a-InGaZnO4 (cooling rate 270 K/ps), O atom (bonded to 1 In, 1 Ga and 2 Zn; 3.18 Å from the defect) at an O vacancy holding two H (charge +2; as one H on metal and a hydroxyl; the missing O was bonded to 2 In and 2 Zn; nearest metals Zn at 1.7 Å, Zn at 1.9 Å, In at 2.9 Å, In at 3.4 Å and Ga at 3.5 Å) by HSE06 on r2SCAN geometries (remark: such values missed their lab check; a learned potential made the glass; includes a lasting rearrangement of the glass) → ¹⁷O quadrupole coupling C_Q (eQV_zz/h) 2.31 MHz